Simulation summary

We ran r²SCAN ΔSCF on r²SCAN+rVV10 geometries on a surface Ti atom (bonded to 5 N, and to O of the adsorbate; 0.1 Å below the adsorbate-free surface's top heavy atom; one of 3 alike) beside intact adsorbed tricarbonyl(1,3-cyclohexadiene)ruthenium on bare TiN(100) (coverage 0.86 per nm²) (remark: its lab check passed, but had no case like this) and found that its Ti 2p3/2 BE shift from the substrate signal is 0.18 eV, its Ti 2p3/2 initial-state shift vs. the substrate line is 0.27 eV and its final-state (screening) contribution to the Ti 2p3/2 binding energy shift from the substrate line is -0.09 eV.